Ti6TaCo5 (space group Immm) by PET-OMat-S (machine-learned potential) → ΔHf -0.28 eV/atom